| Crystal | Case | Theory | Remark | Result |
|---|---|---|---|---|
| glassy In$_{2}$O$_{3}$ | O atom (bonded to 4 In at 2.13 to 2.29 Å), defect-free quenched configuration #1 | r2SCAN | such values missed their lab check; a learned potential made the glass | ¹⁷O quadrupole coupling constant (C_Q) 2.56 MHz; asymmetry parameter η of the electric field gradient tensor 0.37 |
| a-InGaZnO$_{4}$ obtained at a quenching rate of 270 K ps⁻¹ | O atom (bonded to 1 In and 2 Zn; 3.61 Å from the defect) at interstitial H (charge -1; as a hydroxyl; nearest metals In at 2.7 Å, In at 2.8 Å, Ga at 3.2 Å, In at 3.5 Å and Zn at 3.5 Å) | r2SCAN | such values missed their lab check; a learned potential made the glass; it may ionize in a larger cell; metals trap two of the electrons, and in HSE06 such forms are almost never as stable as charge +1 | ¹⁷O quadrupole coupling constant (C_Q) 4.59 MHz; asymmetry parameter η of the electric field gradient tensor 0.65 |
| amorphous In-Ga-Zn oxide (In:Ga:Zn = 1:3:6) | O atom (bonded to 1 In and 3 Zn; 3.40 Å from the defect) at an O vacancy (charge +2; the missing O was bonded to 2 Ga and 2 Zn; nearest metals Zn at 2.4 Å, Ga at 2.4 Å, Zn at 2.5 Å, Ga at 3.0 Å and Zn at 3.1 Å) | r2SCAN | such values missed their lab check; a learned potential made the glass | ¹⁷O quadrupole coupling constant (C_Q) 2.62 MHz; asymmetry parameter η of the electric field gradient tensor 0.77 |
| amorphous In-Ga-Zn oxide (In:Ga:Zn = 2:2:1) | O atom (bonded to 1 In and 2 Ga at 1.85 to 2.21 Å), defect-free, quenched sample 2 | LAK on r2SCAN geometries | such values missed their lab check; a learned potential made the glass | ¹⁷O quadrupole coupling constant (C_Q) 4.80 MHz |
| amorphous multicomponent oxide with In, Ga and Zn cations in a mole ratio of 1:1:2 | O atom (bonded to 1 In, 1 Ga and 1 Zn at 1.96 to 2.14 Å), defect-free quenched configuration #3 | r2SCAN with semicore states | such values missed their lab check; a learned potential made the glass | ¹⁷O quadrupole coupling constant (C_Q) 4.50 MHz |
| amorphous multicomponent oxide with In, Ga and Zn cations in a mole ratio of 2:1:1 | O atom (bonded to 1 In and 3 Zn at 2.00 to 2.11 Å), defect-free quenched configuration #3 | r2SCAN with semicore states | such values missed their lab check; a learned potential made the glass; the sign means little, as η is near 1 | ¹⁷O quadrupole coupling constant (C_Q) 2.59 MHz |
| amorphous multicomponent oxide with In, Ga and Zn cations in a mole ratio of 1:3:2 | O atom (bonded to 1 In, 1 Ga and 2 Zn at 1.94 to 2.18 Å), defect-free quenched configuration #2 | r2SCAN with semicore states | such values missed their lab check; a learned potential made the glass | ¹⁷O quadrupole coupling constant (C_Q) -1.38 MHz |
| amorphous In-Zn oxide (In:Zn = 1:1) | O atom (bonded to 1 In and 3 Zn; 3.41 Å from the defect) at an O vacancy (charge +2; the missing O was bonded to 2 In and 2 Zn; nearest metals Zn at 2.3 Å, In at 2.5 Å, In at 2.7 Å, Zn at 3.1 Å and Zn at 3.2 Å) | HSE06 on r2SCAN geometries | such values missed their lab check; a learned potential made the glass | ¹⁷O quadrupole coupling constant (C_Q) -2.93 MHz |
| amorphous In-Ga oxide (In:Ga = 1:1) | O atom (bonded to 2 In and 1 Ga at 1.82 to 2.15 Å) (the higher in coupling of 2 such), defect-free, quenched sample 1 | HSE06 on r2SCAN geometries | such values missed their lab check; a learned potential made the glass | ¹⁷O quadrupole coupling constant (C_Q) 5.89 MHz |
| amorphous multicomponent oxide with In, Ga and Zn cations in a mole ratio of 2:1:3 | O atom (bonded to 3 In and 1 Zn; to 2 In and 2 Zn without the defect; 3.39 Å from the defect) at an O vacancy (charge +2; the missing O was bonded to 1 In, 1 Ga and 2 Zn; nearest metals Zn at 1.8 Å, In at 2.1 Å, Zn at 2.5 Å, Ga at 2.7 Å and Zn at 3.1 Å) | r2SCAN | such values missed their lab check; a learned potential made the glass; includes a lasting rearrangement of the glass | ¹⁷O quadrupole coupling constant (C_Q) -2.45 MHz; asymmetry parameter η of the electric field gradient tensor 0.41 |
| amorphous In-Ga-Zn oxide (In:Ga:Zn = 5:1:3) | O atom (bonded to 4 In; 3.62 Å from the defect) at an O vacancy holding one H (charge -1; as H on metal; the missing O was bonded to 3 In and 1 Zn; nearest metals In at 1.7 Å, Zn at 2.1 Å, In at 2.5 Å, In at 2.6 Å and In at 3.4 Å) | r2SCAN | such values missed their lab check; a learned potential made the glass; it may ionize in a larger cell; metals trap two of the electrons, and in HSE06 such forms are almost never as stable as charge +1 | ¹⁷O quadrupole coupling constant (C_Q) 1.17 MHz; asymmetry parameter η of the electric field gradient tensor 0.44 |
| amorphous In-Ga-Zn oxide (In:Ga:Zn = 1:1:4) | O atom (neighbours Ga at 1.90 Å (which has 4 O), Zn at 1.94 Å (4 O), Zn at 1.98 Å (3 O), Zn at 2.05 Å (3 O); 3.17 Å from the defect) at an O vacancy (charge 0; the missing O was bonded to 4 Zn; nearest metals Zn at 1.5 Å, Zn at 1.8 Å, Zn at 1.9 Å, Zn at 3.2 Å and Zn at 3.3 Å) | r2SCAN | such values missed their lab check; a learned potential made the glass; the sign means little, as η is near 1 | ¹⁷O quadrupole coupling constant (C_Q) -2.12 MHz; asymmetry parameter η of the electric field gradient tensor 0.90 |
| amorphous In-Ga-Zn oxide (In:Ga:Zn = 1:4:1) | O atom (bonded to 3 Ga at 1.80 to 1.93 Å), defect-free, quenched sample 2 | HSE06 on r2SCAN geometries | such values missed their lab check; a learned potential made the glass | ¹⁷O quadrupole coupling constant (C_Q) 4.23 MHz |
| amorphous indium zinc oxide with an atomic In:Zn ratio of 1:5 | O atom (bonded to 1 In and 3 Zn; 3.04 Å from the defect) at an O vacancy holding one H (charge -1; as H on metal; the missing O was bonded to 1 In and 3 Zn; nearest metals Zn at 1.8 Å, Zn at 2.2 Å, In at 2.3 Å, Zn at 2.5 Å and Zn at 3.1 Å) | HSE06 on r2SCAN geometries | such values missed their lab check; a learned potential made the glass; it may ionize in a larger cell; metals trap two of the electrons, and in HSE06 such forms are almost never as stable as charge +1 | ¹⁷O quadrupole coupling constant (C_Q) -2.75 MHz |
| amorphous gallium zinc oxide with an atomic Ga:Zn ratio of 1:2 | O atom (bonded to 1 Ga and 2 Zn; 2.87 Å from the defect) at interstitial H (charge +1; as a hydroxyl; nearest metals Ga at 2.4 Å, Zn at 2.5 Å, Zn at 2.6 Å, Ga at 2.8 Å and Zn at 3.1 Å) | HSE06 on r2SCAN geometries | such values missed their lab check; a learned potential made the glass; the sign means little, as η is near 1 | ¹⁷O quadrupole coupling constant (C_Q) -3.02 MHz |
| amorphous In-Ga-Zn oxide (In:Ga:Zn = 5:1:6) | O atom (bonded to 1 In, 1 Ga and 2 Zn; 2.72 Å from the defect) at an O vacancy holding one H (charge -1; as H on metal; the missing O was bonded to 2 In and 2 Zn; nearest metals Zn at 2.0 Å, Zn at 2.1 Å, In at 2.1 Å, In at 2.3 Å and In at 3.7 Å) | r2SCAN | such values missed their lab check; a learned potential made the glass; metals trap two of the electrons, and in HSE06 such forms are almost never as stable as charge +1; includes a lasting rearrangement of the glass | ¹⁷O quadrupole coupling constant (C_Q) 1.45 MHz; asymmetry parameter η of the electric field gradient tensor 0.62 |
| amorphous multicomponent oxide with In, Ga and Zn cations in a mole ratio of 1:2:1 | O atom (bonded to 2 In and 2 Ga; 2.92 Å from the defect) at an O vacancy holding one H (charge -1; as H on metal; the missing O was bonded to 3 Ga; nearest metals Ga at 1.4 Å, Zn at 2.0 Å, Ga at 2.3 Å, Zn at 3.0 Å and Ga at 3.2 Å) | r2SCAN | such values missed their lab check; a learned potential made the glass; metals trap two of the electrons, and in HSE06 such forms are almost never as stable as charge +1 | ¹⁷O quadrupole coupling constant (C_Q) 2.30 MHz; asymmetry parameter η of the electric field gradient tensor 0.52 |
| amorphous multicomponent oxide with In, Ga and Zn cations in a mole ratio of 3:1:2 | O atom (bonded to 1 In, 1 Ga and 2 Zn at 1.85 to 2.43 Å), defect-free quenched configuration #3 | HSE06 on r2SCAN geometries | such values missed their lab check; a learned potential made the glass | ¹⁷O quadrupole coupling constant (C_Q) -3.97 MHz |
| amorphous multicomponent oxide with In, Ga and Zn cations in a mole ratio of 4:2:3 | O atom (bonded to 2 In and 2 Zn; to 2 In and 1 Zn without the defect; 3.38 Å from the defect) at an O vacancy (charge +2; the missing O was bonded to 2 In, 1 Ga and 1 Zn; nearest metals In at 2.0 Å, Zn at 2.3 Å, Ga at 2.3 Å, In at 2.7 Å and In at 3.4 Å) | LAK on r2SCAN geometries | such values missed their lab check; a learned potential made the glass; the structure isn't a minimum in HSE06 | ¹⁷O quadrupole coupling constant (C_Q) 2.42 MHz |
| amorphous multicomponent oxide with In, Ga and Zn cations in a mole ratio of 3:2:1 | O atom (bonded to 2 In, 1 Ga and 1 Zn; 3.71 Å from the defect) at an O vacancy (charge 0; the missing O was bonded to 3 In and 1 Ga; nearest metals Ga at 1.4 Å, In at 1.8 Å, In at 2.3 Å, In at 2.9 Å and Ga at 3.7 Å) | r2SCAN | such values missed their lab check; a learned potential made the glass; the structure isn't a minimum in HSE06 | ¹⁷O quadrupole coupling constant (C_Q) -2.49 MHz; asymmetry parameter η of the electric field gradient tensor 0.63 |
| amorphous multicomponent oxide with In, Ga and Zn cations in a mole ratio of 3:1:1 | O atom (bonded to 2 In and 1 Ga; 3.83 Å from the defect) at interstitial H (charge -1; as a hydroxyl; nearest metals Ga at 2.5 Å, In at 2.7 Å, In at 3.0 Å, In at 3.0 Å and In at 3.3 Å) | LAK on r2SCAN geometries | such values missed their lab check; a learned potential made the glass; it may ionize in a larger cell; metals trap two of the electrons, and in HSE06 such forms are almost never as stable as charge +1; includes a lasting rearrangement of the glass | ¹⁷O quadrupole coupling constant (C_Q) 3.29 MHz |
| glassy Ga$_{2}$O$_{3}$ | O atom (bonded to 3 Ga; 3.07 Å from the defect) at interstitial H (charge +1; as a hydroxyl; nearest metals Ga at 2.5 Å, Ga at 2.6 Å, Ga at 2.6 Å, Ga at 3.2 Å and Ga at 3.3 Å) | LAK on r2SCAN geometries | such values missed their lab check; a learned potential made the glass | ¹⁷O quadrupole coupling constant (C_Q) 4.76 MHz |
| amorphous In-Ga-Zn oxide (In:Ga:Zn = 2:1:2) | O atom (bonded to 2 In and 1 Zn; to 2 In and 2 Zn without the defect; 2.90 Å from the defect) at interstitial H (charge -1; as H on metal; nearest metals Zn at 1.5 Å, Zn at 1.9 Å, Zn at 2.3 Å, In at 2.7 Å and Zn at 3.3 Å) | HSE06 on r2SCAN geometries | such values missed their lab check; a learned potential made the glass; usually not the lowest form at this charge; includes a lasting rearrangement of the glass | ¹⁷O quadrupole coupling constant (C_Q) 3.62 MHz |
| amorphous gallium zinc oxide with an atomic Ga:Zn ratio of 1:5 | O atom (bonded to 1 Ga and 3 Zn; 2.80 Å from the defect) at an O vacancy (charge +2; the missing O was bonded to 4 Zn; nearest metals Zn at 2.3 Å, Zn at 2.7 Å, Zn at 2.8 Å, Zn at 3.4 Å and Zn at 3.7 Å) | LAK on r2SCAN geometries | such values missed their lab check; a learned potential made the glass | ¹⁷O quadrupole coupling constant (C_Q) 2.68 MHz |